First-principles data

[PBEsol] ordered BaTa0.5Nb0.5O3 [Pmma], 2/2 SL: energy of formation = -2.99 eV per atom